| Compound | System | Method | Remark | Result |
|---|---|---|---|---|
| *HCN → *CH + *N on NiSi<sub>2</sub>(111) (Si-terminated) | - | harmonic transition-state theory on RPBE//rev-vdW-DF2 | only an estimate, as no saddle converged | lg(k<sub>fwd</sub>/s⁻¹) at 200 °C -10.5; lg(k<sub>fwd</sub>/s⁻¹) at 300 °C -6.4; lg(k<sub>fwd</sub>/s⁻¹) at 400 °C -3.5; 300 °C reverse rate constant per site at unit coverages, log10(k/s⁻¹) 2.2; log10 of the reactive sticking coefficient at 300 °C -20.7 |
| elementary step RhO<sub>2</sub>* + * → RhO* + O* on Rh(111) | - | harmonic transition-state theory on optB88-vdW//rev-vdW-DF2 | the same calculation in rev-vdW-DF2 missed its lab check on barriers | lg(k<sub>fwd</sub>/s⁻¹) at 200 °C 10.5; lg(k<sub>fwd</sub>/s⁻¹) at 300 °C 10.9; lg(k<sub>fwd</sub>/s⁻¹) at 400 °C 11.2; 300 °C reverse rate constant per site at unit coverages, log10(k/s⁻¹) 11.9 |
| ring-opening step cyclo[C(CH<sub>2</sub>CH<sub>3</sub>)(O)CHCHCHCH]* -> CH<sub>3</sub>CH<sub>2</sub>C(O)CHCHCHCH* on the Ru(0001) surface | - | harmonic transition-state theory on optB88-vdW//rev-vdW-DF2 | the same calculation in rev-vdW-DF2 missed its lab check on barriers | lg(k<sub>fwd</sub>/s⁻¹) at 200 °C 6.6; lg(k<sub>fwd</sub>/s⁻¹) at 300 °C 7.8; lg(k<sub>fwd</sub>/s⁻¹) at 400 °C 8.6; log10 of the reverse rate constant in s⁻¹ at 300 °C 2.0 |
| reaction Ti(N(CH3)2)3(Cp)* → Ti(cyclo[CCHCHCHCH])(N(CH3)2)3* + H* on Si-terminated C49-TiSi2(021) (axes a < c < b) | - | harmonic transition-state theory on RPBE//rev-vdW-DF2 | the reactant is unbound in this method, so this means little | lg(k<sub>fwd</sub>/s⁻¹) at 200 °C -1.6; lg(k<sub>fwd</sub>/s⁻¹) at 300 °C 0.9; lg(k<sub>fwd</sub>/s⁻¹) at 400 °C 2.7 |
| elementary step COOH* + * → COH* + O* on Cu(111) | - | harmonic transition-state theory on optB88-vdW//rev-vdW-DF2 | the same calculation in rev-vdW-DF2 missed its lab check on barriers; probably too high; only an estimate, as no saddle converged | lg(k<sub>fwd</sub>/s⁻¹) at 200 °C -7.8; lg(k<sub>fwd</sub>/s⁻¹) at 300 °C -4.0; lg(k<sub>fwd</sub>/s⁻¹) at 400 °C -1.3; 300 °C reverse rate constant per site at unit coverages, log10(k/s⁻¹) 8.2 |
| Langmuir–Hinshelwood step MoF<sub>5</sub>* + B* → MoF<sub>4</sub>* + BF* on the (110) surface of Mo precovered with 23.2 B per nm² | simulation cell of 1.12 nm² in the surface plane | harmonic transition-state theory on rev-vdW-DF2 | this method missed its lab check on clean surfaces' barriers; a ligand has nearly left the adsorbed molecule; the barrier may be too high, as the path starts above the reactants' lowest state; only an estimate, as no saddle converged | log10(k<sub>f</sub>/s⁻¹) at 200 °C, per site at unit coverages -1.8; log10(k<sub>f</sub>/s⁻¹) at 300 °C, per site at unit coverages 0.8; log10(k<sub>f</sub>/s⁻¹) at 400 °C, per site at unit coverages 2.7 |
| the reaction CH3C(CH2)N* → CH3C(CH)N* + H* on Si-terminated hexagonal MoSi2(10-11) | - | harmonic transition-state theory on optB88-vdW//rev-vdW-DF2 | the same calculation in rev-vdW-DF2 missed its lab check on barriers | lg(k<sub>fwd</sub>/s⁻¹) at 200 °C 3.6; lg(k<sub>fwd</sub>/s⁻¹) at 300 °C 5.2; lg(k<sub>fwd</sub>/s⁻¹) at 400 °C 6.3; 300 °C reverse rate constant per site at unit coverages, log10(k/s⁻¹) 2.6 |
| dissociation of adsorbed Co(C<sub>2</sub>H<sub>4</sub>) into Co* and C<sub>2</sub>H<sub>4</sub>* on Co(0001) | - | harmonic transition-state theory on rev-vdW-DF2 | this method missed its lab check on barriers; the saddle has no imaginary mode on a rigid slab | lg(k<sub>fwd</sub>/s⁻¹) at 200 °C 9.0; lg(k<sub>fwd</sub>/s⁻¹) at 300 °C 9.4; lg(k<sub>fwd</sub>/s⁻¹) at 400 °C 9.7; 300 °C reverse rate constant per site at unit coverages, log10(k/s⁻¹) 10.6 |
| the reaction Al(CH3)F* → Al(CH3)* + F* on Al-terminated RuAl(100) | - | harmonic transition-state theory on r2SCAN+rVV10//rev-vdW-DF2 | the same calculation in rev-vdW-DF2 missed its lab check on barriers | lg(k<sub>fwd</sub>/s⁻¹) at 200 °C 0.7; lg(k<sub>fwd</sub>/s⁻¹) at 300 °C 2.7; lg(k<sub>fwd</sub>/s⁻¹) at 400 °C 4.2; 300 °C reverse rate constant per site at unit coverages, log10(k/s⁻¹) 10.6 |
| CH<sub>3</sub>C(CH<sub>2</sub>)NC(CH<sub>3</sub>)NC(CH<sub>2</sub>)CH<sub>3</sub>* → CH<sub>3</sub>C(CH<sub>2</sub>)NC(CH<sub>3</sub>)NC(CH<sub>2</sub>)CH<sub>2</sub>* + H* step on the Ni-terminated δ-Ni<sub>2</sub>Si(100) slab (axes b < a < c) | - | harmonic transition-state theory on r2SCAN+rVV10//rev-vdW-DF2 | the same calculation in rev-vdW-DF2 missed its lab check on barriers | lg(k<sub>fwd</sub>/s⁻¹) at 200 °C 5.4; lg(k<sub>fwd</sub>/s⁻¹) at 300 °C 6.6; lg(k<sub>fwd</sub>/s⁻¹) at 400 °C 7.5; 300 °C reverse rate constant per site at unit coverages, log10(k/s⁻¹) 7.8 |
| the reaction Hf(N(CH3)2)(NH3)* → Hf(HN(CH3)2)(NH2)* on Hf/N-terminated HfN(100) | - | harmonic transition-state theory on RPBE//rev-vdW-DF2 | the program warned about an electronic state; further bonds break past the saddle | lg(k<sub>fwd</sub>/s⁻¹) at 200 °C 1.1; lg(k<sub>fwd</sub>/s⁻¹) at 300 °C 3.0; lg(k<sub>fwd</sub>/s⁻¹) at 400 °C 4.3; log10 of the reverse rate constant in s⁻¹ at 300 °C 0.5 |
| surface reaction CH<sub>2</sub>N_ads → HCN_ads + H_ads on TiN(100), N/Ti termination | - | harmonic transition-state theory on rev-vdW-DF2 | this method missed its lab check on barriers | lg(k<sub>fwd</sub>/s⁻¹) at 200 °C 3.1; lg(k<sub>fwd</sub>/s⁻¹) at 300 °C 4.7; lg(k<sub>fwd</sub>/s⁻¹) at 400 °C 5.9; 300 °C reverse rate constant per site at unit coverages, log10(k/s⁻¹) 13.1 |